Simulation summary

Within GGA-PBEsol, Al4FeMn in P4/mmm, tetragonal (partner: MgO(001)) is found to have a PBEsol work of adhesion W_ad with MgO(001) of 1.77 J m-2 and a wetting ratio W_ad/2γ with MgO(001) (PBEsol) of 0.61.
Within GGA-PBEsol, Ge2Ti3 in P4/mbm, tetragonal (partner: MgO(001), face: (0 0 1)) is found to have a PBEsol work of adhesion W_ad with MgO(001) of 1.72 J m-2 and a wetting ratio W_ad/2γ with MgO(001) (PBEsol) of 0.35.